DFT results

According to PET-OMat-S (machine-learned potential), a (100)-oriented surface of IrPd2NiGe2 (space group P4/nmm) (7.4 Å thick layer) has a surface energy of 1.26 J m⁻².
At the PBEsol level, the (010) surface of In2GaP2As (space group Imm2) (8.2 Å film) shows a surface energy of 0.68 J m⁻².
At the r²SCAN level, a (100)-oriented surface of RhNiAs (space group P4/nmm) (8.9 Å thick layer) (remark: doubtful: it includes the strain energy of another functional's geometry) shows a surface energy of 1.66 J m⁻².
According to PBE, the (11-20) surface of TaNbC2 (space group R-3m) (9.5 Å film) has a surface energy of 3.10 J m⁻².
At the SevenNet-l3i5 (machine-learned potential) level, the (100) surface of RhO2 (space group P42/mnm) (4.5 Å film) shows a surface energy of 1.34 J m⁻².
At the PBE level, a (110)-oriented surface of RuRhAgAl (space group F-43m) (4.4 Å thick layer) shows a surface energy of 1.45 J m⁻².
At the PW91 level, a (11-20)-oriented surface of Pb3S2Se (space group P-3m1) (8.4 Å thick layer) (remark: doubtful: it includes the strain energy of another functional's geometry) shows a surface energy of 0.25 J m⁻².
According to PET-OMAD-S (machine-learned potential), a (010)-oriented surface of cotunnite-type barium dichloride (4.7 Å thick layer) has a surface energy of 0.18 J m⁻².